DFT-HSE06 gives MgZnSnF₆(10-10) surface (space group P312) (SnF₂-terminated, with Mg beneath, from the bulk band edges) an ionisation energy of 6.95 eV.
DFT-HSE06 predicts that the (001) surface of C2H3KS3 (space group P21/c) (ending in S over H, from the bulk band edges) has an ionisation energy of 6.00 eV.
DFT-r2SCAN gives α-ZnP₂O₆(100) surface (terminated by a half-occupied layer of Zn, with O beneath, from the bulk band edges) an ionisation energy of 7.13 eV.
r²SCAN+rVV10 predicts that TlHgAsS₃(111) surface (space group Cmce) (S-terminated, with TlS beneath, from the bulk band edges) has an ionisation energy of 5.53 eV.